Computed values

Crystal; Symmetry; Method; Result
Ta2O5; Pmmn; DFT-r2SCAN; "electrons per atom (filled shells, Ta 5d) 2.3; band centre from the valence band top (filled shells, Ta 5d) -4.09 eV; electrons per atom (filled shells, O 2p) 4.9; band centre from the valence band top (filled shells, O 2p) -2.78 eV"
KHgTlTe; F4̄3m; r2SCAN+rVV10; "electrons per atom (filled shells, Tl 6p) 1.4; electrons per atom (filled shells, Te 5s) 1.8; band centre from the valence band top (filled shells, Te 5s) -9.87 eV; electrons per atom (filled shells, Te 5p) 4.7; band centre from the valence band top (filled shells, Te 5p) -1.14 eV"
RbPbYO3; P21/m; r2SCAN+rVV10; "electrons per atom (filled shells, Y 4d) 1.2; band centre from the valence band top (filled shells, Y 4d) -2.10 eV; electrons per atom (filled shells, O 2p) 5.0; band centre from the valence band top (filled shells, O 2p) -1.62 eV"
Pd₅AuAs; P4/mmm; DFT-r2SCAN; "electrons per atom (filled shells, Pd 4d) 9.3; band centre from the Fermi level (filled shells, Pd 4d) -2.70 eV; electrons per atom (filled shells, Au 5d) 9.7; band centre from the Fermi level (filled shells, Au 5d) -4.14 eV; electrons per atom (filled shells, As 4s) 1.6; band centre from the Fermi level (filled shells, As 4s) -12.30 eV"
Ti5Co3; P4/mmm; DFT-r2SCAN; "electrons per atom (filled shells, Ti 3d) 3.0; band centre from the Fermi level (filled shells, Ti 3d) -1.67 eV; electrons per atom (filled shells, Co 3d) 7.8; band centre from the Fermi level (filled shells, Co 3d) -2.49 eV"
Ba₃Lu₂O₅Se; P4/mmm; DFT-r2SCAN; "electrons per atom (filled shells, Ba 5p) 5.9; band centre from the valence band top (filled shells, Ba 5p) -11.97 eV; electrons per atom (filled shells, Lu 5d) 1.4; band centre from the valence band top (filled shells, Lu 5d) -2.87 eV; electrons per atom (filled shells, Lu 4f) 14; band centre from the valence band top (filled shells, Lu 4f) -2.22 eV"
Sr₄GaNbO₈; P2₁/c; DFT-r2SCAN; "electrons per atom (filled shells, O 2p) 5.1; band centre from the valence band top (filled shells, O 2p) -1.48 eV"
Sc2HfNbN4; P2/m; DFT-r2SCAN; "electrons per atom (filled shells, N 2p) 4.2; band centre from the Fermi level (filled shells, N 2p) -5.07 eV"
MnRuIrSi; F4̄3m; DFT-r2SCAN; "electrons per atom (filled shells, Si 3p) 2.8; band centre from the Fermi level (filled shells, Si 3p) -5.26 eV"
LaIrCuSi₂; I4̄m2; DFT-r2SCAN; "electrons per atom (filled shells, La 5d) 2.3; band centre from the Fermi level (filled shells, La 5d) -2.87 eV; electrons per atom (filled shells, La 4f) 0.2; band centre from the Fermi level (filled shells, La 4f) -2.22 eV; electrons per atom (filled shells, Ir 5d) 8.1; band centre from the Fermi level (filled shells, Ir 5d) -3.24 eV"
Mo₁₅Se₁₉; R3̄c; DFT-r2SCAN; "electrons per atom (filled shells, Mo 4d) 5.2; band centre from the Fermi level (filled shells, Mo 4d) -2.48 eV; electrons per atom (filled shells, Se 4p) 4.3; band centre from the Fermi level (filled shells, Se 4p) -3.16 eV"
TlPb₂PuBr₈; P2/m; r2SCAN+U; "electrons per atom (filled shells, Tl 6s) 2.0; band centre from the valence band top (filled shells, Tl 6s) -3.44 eV; electrons per atom (filled shells, Tl 6p) 0.8; electrons per atom (filled shells, Pb 6s) 2.0; band centre from the valence band top (filled shells, Pb 6s) -6.96 eV; electrons per atom (filled shells, Pb 6p) 1.3"
RaVOF₄; Fdd2; r2SCAN+U; "electrons per atom (filled shells, V 3d) 2.9; band centre from the valence band top (filled shells, V 3d) -3.43 eV; electrons per atom (filled shells, O 2p) 4.7; band centre from the valence band top (filled shells, O 2p) -3.27 eV; electrons per atom (filled shells, F 2p) 5.7; band centre from the valence band top (filled shells, F 2p) -4.44 eV"
2H-tantalum diselenide; -; r2SCAN+rVV10; "electrons per atom (filled shells, Ta 5d) 3.9; electrons per atom (filled shells, Se 4p) 4.3; band centre from the valence band top (filled shells, Se 4p) -2.98 eV"
RhZnIn₂; P6₃/mmc; DFT-r2SCAN; "electrons per atom (filled shells, In 5p) 2.3; band centre from the Fermi level (filled shells, In 5p) -3.91 eV"
Ca₂CrRuO₆; P2₁/c; r2SCAN+U; "electrons per atom (filled shells, Cr 3d) 4.1; band centre from the valence band top (filled shells, Cr 3d) -2.62 eV; electrons per atom (filled shells, Ru 4d) 5.6; band centre from the valence band top (filled shells, Ru 4d) -4.48 eV; electrons per atom (filled shells, O 2p) 5.1; band centre from the valence band top (filled shells, O 2p) -3.28 eV"
Ag₆SnF₁₂; R3̄; DFT-r2SCAN; "electrons per atom (filled shells, F 2p) 5.7; band centre from the Fermi level (filled shells, F 2p) -4.39 eV"
CoPd₆Cu₃; P2₁/m; DFT-r2SCAN; "electrons per atom (filled shells, Co 3d) 7.5; band centre from the Fermi level (filled shells, Co 3d) -2.71 eV; electrons per atom (filled shells, Pd 4d) 9.4; band centre from the Fermi level (filled shells, Pd 4d) -2.64 eV; electrons per atom (filled shells, Cu 3d) 9.8; band centre from the Fermi level (filled shells, Cu 3d) -2.12 eV"
Ba3La; P-6m2; DFT-r2SCAN; "electrons per atom (filled shells, Ba 5p) 6.0; band centre from the Fermi level (filled shells, Ba 5p) -14.54 eV; electrons per atom (filled shells, La 5d) 2.4; band centre from the Fermi level (filled shells, La 5d) -0.83 eV; electrons per atom (filled shells, La 4f) 0.1; band centre from the Fermi level (filled shells, La 4f) -0.57 eV"
C₁₈H₁₂Fe₂O₇S; P1̄; r2SCAN+rVV10; "electrons per atom (filled shells, O 2p) 4.4; band centre from the valence band top (filled shells, O 2p) -5.83 eV; electrons per atom (filled shells, S 3p) 4.1; band centre from the valence band top (filled shells, S 3p) -3.27 eV"
NaTlCuI3; P21/m; r2SCAN+rVV10; "electrons per atom (filled shells, Tl 6s) 2.0; band centre from the valence band top (filled shells, Tl 6s) -4.57 eV; electrons per atom (filled shells, Tl 6p) 1.0; electrons per atom (filled shells, Cu 3d) 9.9; band centre from the valence band top (filled shells, Cu 3d) -1.36 eV; electrons per atom (filled shells, I 5p) 5.4"
Cd(NH₃)₂Br₂; C2/m; r2SCAN+rVV10; "electrons per atom (filled shells, Cd 4d) 10; band centre from the valence band top (filled shells, Cd 4d) -6.61 eV; electrons per atom (filled shells, N 2p) 4.4; band centre from the valence band top (filled shells, N 2p) -5.18 eV; electrons per atom (filled shells, H 1s) 0.4; band centre from the valence band top (filled shells, H 1s) -6.35 eV"
La6P3OS2; C2/m; r2SCAN+rVV10; "electrons per atom (filled shells, O 2p) 4.9; band centre from the Fermi level (filled shells, O 2p) -4.31 eV; electrons per atom (filled shells, S 3p) 4.5; band centre from the Fermi level (filled shells, S 3p) -4.47 eV"
CmI₂Cl; C2/m; r2SCAN+rVV10; "electrons per atom (filled shells, Cm 6d) 1.8; electrons per atom (filled shells, Cm 5f) 7.1; band centre from the valence band top (filled shells, Cm 5f) -2.47 eV; electrons per atom (filled shells, I 5p) 5.2; band centre from the valence band top (filled shells, I 5p) -1.27 eV; electrons per atom (filled shells, Cl 3p) 5.3"